Simulation summary

According to r2SCAN meta-GGA, RuIrPtNiAl₄ [Pmmm, no. 47] has a density of electronic states g(E) within roughly 0.4 eV on either side of the Fermi level of 0.299 states/eV per atom, a modulus of rigidity (Hill average) of 100.5 GPa, an E_VRH of 260.8 GPa, a mixing enthalpy with respect to Pmmm RuPt₂NiAl₄ and Pmmm RuIr₂NiAl₄ of 2.953 meV/atom, an isotropic Poisson ratio (VRH) of 0.298 and a longitudinal sound velocity vl (polycrystalline) of 5.805 km/s.